First-principles data

At the SG4 level, zirconium substituting for titanium in IrTiGe [P63/mmc, No. 194] (site fraction 1/12) shows an average DOS within approximately ±0.4 eV of the Fermi level of 0.646 states/eV per atom.
According to HSE12s, In3PtLa [I4mm, No. 107] (remark: doubtful: it relaxed to a cell whose proportions differ from the given one's by over 8%) has an average DOS within approximately ±0.4 eV of the Fermi level of 0.380 states/eV per atom.
According to r2SCAN, zinc substituting for copper (next to 10 Co and 2 Cu) in Cu2Co3 [Cm, No. 8] (site fraction 1/12) has an average DOS within approximately ±0.4 eV of the Fermi level of 0.740 states/eV per atom, a spin polarization near the Fermi level of -63.52 %, a total spin magnetic moment of the cell of 32.95 μ_B and a maximum local spin moment of 1.953 μ_B.
According to HSE06, lithium substituting for gold (11-fold site) in In2Au2Co [P3m1, No. 156] (site fraction 1/12) has an average DOS within approximately ±0.4 eV of the Fermi level of 0.244 states/eV per atom and a maximum local spin moment of 2.047 μ_B.
At the r2SCAN level, Ir6FeRu [P4/mmm, No. 123] shows an average DOS within approximately ±0.4 eV of the Fermi level of 0.834 states/eV per atom and a maximum local spin moment of 3.341 μ_B.
At the LDA level, γ-CuTi-type AgTi shows an average DOS within approximately ±0.4 eV of the Fermi level of 0.608 states/eV per atom.
At the r2SCAN level, Ni4PdW [F-43m, No. 216] shows an average DOS within approximately ±0.4 eV of the Fermi level of 0.798 states/eV per atom.
According to r2SCAN, a neutral gallium-on-manganese antisite in Ga2Co3Mn [P-3m1, No. 164] (supercell of 36 atoms) (remark: doubtful) has an average DOS within approximately ±0.4 eV of the Fermi level of 0.567 states/eV per atom, a spin polarization near the Fermi level of 11.42 %, a total spin magnetic moment of the cell of 26.43 μ_B and a maximum local spin moment of 3.341 μ_B.
According to HISS, NbTi2Ge2 [P4/mbm, No. 127] has an average DOS within approximately ±0.4 eV of the Fermi level of 0.366 states/eV per atom.
At the r2SCAN+rVV10 level, Co substituting for Rh (site 1 of 2) in Ca2Rh4NiB4 [Fmmm] (1 in 12) (remark: doubtful: the average over energy may be far from the value at the Fermi level itself, and can even change the other way) shows an average DOS within approximately ±0.4 eV of the Fermi level of 0.189 states/eV per atom.
At the r2SCAN+rVV10 level, a neutral Mn-on-Ag antisite in AgMnSe2 [P-3m1] (36-atom cell) shows an average DOS within approximately ±0.4 eV of the Fermi level of 0.357 states/eV per atom, a spin polarization near the Fermi level of 94.66 %, a total spin magnetic moment of the cell of 42 μ_B and a maximum local spin moment of 4.545 μ_B.
At the LDA level, molybdenum substituting for magnesium in hexagonal MgB2 (site fraction 1/8) shows an average DOS within approximately ±0.4 eV of the Fermi level of 0.312 states/eV per atom.
According to HSE06, Cu6Pd6Ca [C2/m, No. 12] has an average DOS within approximately ±0.4 eV of the Fermi level of 0.210 states/eV per atom.
At the N12 level, Ag3Au7 [C2/m, No. 12] shows an average DOS within approximately ±0.4 eV of the Fermi level of 0.260 states/eV per atom.
At the PBEsol level, a neutral indium-on-barium antisite in Sn3InAg4Ba2 [P-4m2, No. 115] (supercell of 30 atoms) shows an average DOS within approximately ±0.4 eV of the Fermi level of 0.488 states/eV per atom.
According to PBEsol, Ga2Zn4La [P2/m, No. 10] has an average DOS within approximately ±0.4 eV of the Fermi level of 0.314 states/eV per atom.
At the PBEsol level, IrTaSi [P21/m, No. 11] shows an average DOS within approximately ±0.4 eV of the Fermi level of 0.401 states/eV per atom.
At the r2SCAN level, cobalt substituting for nickel (site 4 of 5) in Ni7PtGe8 [Cm, No. 8] (site fraction 1/14) shows an average DOS within approximately ±0.4 eV of the Fermi level of 0.306 states/eV per atom.
According to PBEsol, Ir substituting for Pt in VPt3 [Pm-3m] (1 in 24) has an average DOS within approximately ±0.4 eV of the Fermi level of 1.020 states/eV per atom, a spin polarization near the Fermi level of 62.16 %, a total spin magnetic moment of the cell of 9.362 μ_B and a maximum local spin moment of 1.404 μ_B.
At the r2SCAN+SOC level, Cu2Pd9Mg [P4/mmm, No. 123] shows an average DOS within approximately ±0.4 eV of the Fermi level of 0.848 states/eV per atom.
According to HSE12s, a neutral copper-on-tellurium antisite (next to 3 Cu and 1 W) in WNbCu6Te8 [P-4m2, No. 115] (supercell of 32 atoms) has an average DOS within approximately ±0.4 eV of the Fermi level of 0.188 states/eV per atom.
According to PBEsol, a neutral scandium-on-zirconium antisite in CuZrSc4 [P4/mmm, No. 123] (supercell of 24 atoms) has an average DOS within approximately ±0.4 eV of the Fermi level of 1.371 states/eV per atom.
At the MVS level, Ni2Pt7Co2Fe3 [P4/mmm, No. 123] shows an average DOS within approximately ±0.4 eV of the Fermi level of 0.853 states/eV per atom, a spin polarization near the Fermi level of -66.36 % and a maximum local spin moment of 3.203 μ_B.
At the BEEF-vdW level, Fe2Cu2Ba3O5Se2 [I4/mmm, No. 139] (remark: not the ground state) shows an average DOS within approximately ±0.4 eV of the Fermi level of 0.386 states/eV per atom, a spin polarization near the Fermi level of -22.49 % and a maximum local spin moment of 3.356 μ_B.